Computed values

bare monoclinic HfO2(001), surface Hf atom (bonded to 4 O, and to O of the adsorbate; 0.9 Å below the adsorbate-free surface's top heavy atom) beside intact adsorbed iPrOH, coverage 0.95 per nm²; HSE06 ΔSCF on r2SCAN+rVV10 geometries (remark: its lab check passed, but had no case like this; the surface is metastable, as it has a lower form; at best metastable, as a reacted form is lower; a bond of the surface opens; less sure for a transition metal in a compound); Hf 4f7/2 core-level shift with respect to the substrate line 0.28 eV